Simulation summary

r2SCAN+rVV10 run on Sb16Se3 (R-3m) finished: plasma energy = 1.62 eV, √⟨v_F²⟩ = 5.39 ×10⁵ m/s, resistivity–mean free path product (ρλ) = 110 ×10⁻¹⁶ Ω m², minimum plasma energy ħω_p = 1.30 eV, ωp,max = 1.76 eV, electrical resistivity times electron mean free path (ρ·λ) for transport along the best axis = 93.1 ×10⁻¹⁶ Ω m²